Computed values

Task: estimate the PBEsol result for F diffusion along the Σ7(321)[-111] STGB in fcc Rh (remark: the same calculation in r2SCAN missed its lab check).
Answer: ΔE for moving the solute from its most stable bulk Rh site to the segregation site (negative = downhill) -1.46 eV